Calculated properties

We ran rev-vdW-DF2//r2SCAN+rVV10 on the reaction NMe2* → MeN=CH2* + H* (ligand's decomposition on a metal; following HNMe2 → NMe2* + H) on bare Ru(0001) (1.01 nm² cell) (remark: not checked against measurements) and found that its ΔrE is -0.32 eV. We ran r2SCAN+rVV10 on the etch step *MoF5 + *F → MoF6(g) (the Mo is an adatom, and takes F from the terrace) on Mo(110) + 0.9 F nm⁻² (terrace) (1.12 nm² surface cell) (remark: not checked against measurements; the initial surface has a lower form) and found that its energy of reaction with the products at infinite separation is 5.22 eV and its E(adsorbed product, lowest form found) − E(reactant state) is 1.83 eV.